Computed values

[our DFT code (PBEsol)] Si: silicon with 1 B and 3 O added, and 1 Si removed, in charge state −1, structure df31c0: E_rel (start = 0) = 0.29 eV
[GGA-PBE] F–Si–Si–PH2 dimer with S inserted into the dimer bond (+1% applied strain): steric and strain contribution to the energy = 0.44 eV per dimer
[VASP (PBEsol with hybrid band edges)] CuScO2 doped to 10^18 cm⁻³ with sodium, grown at 1100 °C in 10^0 bar of hydrogen with anion and copper shares of 1 and 0.5 respectively, and subsequently annealed at 400 °C (remark: hydrogen from H2 or its compound with the anion, whichever gives it the lower chemical potential): acceptor binding energy = 0.256 eV
[G0W0@r2SCAN] hexagonal potassium zinc phosphide (KZnP) (P6_3/mmc), start: r²SCAN: smallest direct energy gap from single-shot GW with r²SCAN orbitals and eigenvalues = 1.99 eV, direct QP gap minus fundamental QP gap (G_0W_0 from r2SCAN) = 0.00 eV